## tetragonal PtRu3GeSi3 [P4mm, #99]
DFT (r2SCAN) results
a: 2.996 Å
lattice parameter c: 11.72 Å
crystal density: 10.34 g/cm³
average nearest-neighbor distance: 2.543 Å

## trigonal Cu2YLaS4 [P-3m1, #164], under biaxial strain of +1.5% in the (11-20) plane, other dimensions fixed
PET-OMat-S+D3(BJ) (machine-learned potential) results
total energy per atom referenced to zero strain: 5.785 meV per atom
mean in-plane normal stress in the tension-positive convention: 2.248 GPa